Calculated properties

bare Ni(111), O atom (in C6H5CoO; bonded to C, and to Ni of the surface) of the adsorbed product of the step CoCp(CO)2 → Co(C5H5)(CO)* + CO*, coverage 1.20 per nm² by r2SCAN ΔSCF on r2SCAN+rVV10 geometries (remark: not checked against measurements; the product may have lower forms) => ΔE$_{B}$(O 1s) + Φ(adsorbate-free surface), relative to gaseous (C5H5)Co(CO)2, O bonded to C -3.24 eV, initial-state part of the O 1s shift (relative to O bonded to C in gaseous CoCp(CO)2, after adding the adsorbate-free surface's work function) 0.00 eV, final-state (screening) part of the O 1s shift (relative to O bonded to C in gaseous CoCp(CO)2, after adding the adsorbate-free surface's work function) -3.24 eV
distorted form of the adsorbate-free c-TaN(100) surface, surface Ta atom (bonded to 5 N and H, and to C of the adsorbate; 0.6 Å below the adsorbate-free surface's top heavy atom) beside intact adsorbed GaEt3, surface concentration Γ = 0.65 nm⁻² by PBEsol ΔSCF on r2SCAN+rVV10 geometries (remark: its lab check passed, but had no case like this; the thin slab distorts; the surface is metastable, as it has a lower form; the slab is probably too thin, so it may be 0.4 eV off) => tantalum 4f7/2 core-electron binding energy shift (ΔCEBE) from the same level in the substrate -0.12 eV
net deposition reaction TiI₄ (g) + 4 SiH₃CH₃ (g) -> TiSi₂ (s) + 2 SiI₂ (g) + 4 H₂ (g) + 4 CH₄ (g) by ωB97M-V with measured sublimation enthalpies and rev-vdW-DF2's formation energy of the solid (remark: this method missed its lab check) => ΔH$_{r}$ at 298 K 0.66 eV
short-circuited Ru(0001)/Pca2_1-ZrO$_{2}$(111)/Ru(0001) heterostructure, 6 cation planes thick, hcp Ru strained to fit the film, abrupt single-domain model, polarization counted from cubic fluorite, with 1 O added for each outermost cation at its top interface, polarized away from the top interface by TASK on r2SCAN+rVV10 geometries (remark: the same calculation in HSE06 missed its lab check) => electron Schottky barrier height with polarization pointing away from the interface 2.96 eV, electron SBH at the interface on the head side of the polarization vector 2.28 eV, p-type SBH (polarization away from the interface) 2.14 eV, depth of the valence-band maximum below the electrode Fermi level (P toward the interface) 2.81 eV
Mn substituting for Co at the Σ3 (112)[1$\bar{1}$0] symmetric tilt boundary in fluorite CoSi$_{2}$, A = 1.04 nm² per solute by RPBE (remark: not checked against measurements; the fracture surfaces are metastable) => Rice-Wang ΔW$_{sep}$ per solute, no solute migration to a better surface site after cleavage (< 0 embrittling) -0.25 eV
surface-bound SiH$_{2}$I$_{2}$ on silicon-terminated Mo$_{5}$Si$_{3}$(110) by detailed balance with unit sticking on r2SCAN+rVV10//rev-vdW-DF2 (remark: the same calculation in rev-vdW-DF2 missed its lab check on binding energies; some starts fell apart, so it may be short-lived) => log10 k$_{des}$ (s⁻¹) at 200 °C -4.2, log10 k$_{des}$ (s⁻¹) at 300 °C -0.4, log10 k$_{des}$ (s⁻¹) at 400 °C 2.2
sapphire (aluminum(III) oxide), La-on-Al substitution paired with an Al-site vacancy (La$_\text{Al}$–V$_\text{Al}$), charge -3, atom: Al with 6 O at 1.84 to 1.98 Å, 2.4 Å from the defect by r²SCAN => ground-state Bader charge of Al 2.51 e, Bader charge difference Δq of Al (defective minus pristine crystal) 0.00 e
amorphous indium gallium zinc oxide with an atomic ratio of In:Ga:Zn = 1:2:1, O atom (bonded to 3 Ga; 2.82 Å from the defect) at an O vacancy (charge 0; the missing O was bonded to 1 In and 3 Ga; nearest metals Ga at 1.4 Å, In at 2.0 Å, Ga at 2.3 Å, Ga at 2.6 Å and Ga at 3.5 Å) by HSE06 on r2SCAN geometries (remark: such values missed their lab check; a learned potential made the glass) => ¹⁷O quadrupolar coupling constant C_Q 6.80 MHz